formula; symmetry; case; method; result
RbF; Pm-3m; -; DD-RSH-CAM with spin-orbit coupling; computed excess of the least direct gap over the band gap by DD-RSH-CAM 0.00 eV
Sr23SnW7MoO48; P-1, triclinic; -; r2SCANh; volume 14.6 Å³ per atom
Ta3Au; P4/nmm; -; r²SCAN; net magnetic moment 0.00 μB per atom
Bi2Si2O7; C2/m; -; B3LYP; formation energy -2.19 eV per atom
Lu2Mg7; R3m, rhombohedral; (02-21) surface plane; r²SCAN; surface energy 0.89 J/m²
Nb5N6; P6_3/mcm, hexagonal; (10-12) surface plane; r²SCAN; work function 3.36 eV
RbMgSb; P6_3/mmc, hexagonal; -; HSE; computed band gap 1.43 eV
BaY2Pd3; Cmcm, orthorhombic; -; r²SCAN; "surface energy of the lowest termination of the easiest face 0.20 J/m²; work function of the lowest termination of the easiest face 1.87 eV"
ScSeS; P-1; -; r²SCAN; bulk modulus 57 GPa
CoMnSnF6; R3, rhombohedral; (11-20) surface plane; r²SCAN; surface energy 0.39 J/m²
K2CuGaAs2; P42/m; -; r2SCAN+rVV10; "density 3.73 g/cm³; energy above competing phases 59 meV/atom; cohesive energy 2.97 eV/atom"
Na2Al2Si2Te2Se5S; P1, triclinic; -; r2SCAN+rVV10; "density 3.61 g/cm³; cohesive energy 3.76 eV/atom"
ScZr2TlB5; P-3m1, trigonal; -; r²SCAN; computed band gap 0.00 eV
Mo2GeC; P63/mmc; (10-11) surface; r²SCAN; surface energy 1.61 J/m²
ScHfFe4; F-43m, cubic; (100) surface plane; r²SCAN; surface energy 2.41 J/m²
Hf2TeI2; R3m, rhombohedral; (0001) surface plane; r2SCAN+rVV10; surface energy 0.15 J/m²